Computed values

[HSE06] K₂Li₂Se₄Si (#21): calculated least direct gap = 3.06 eV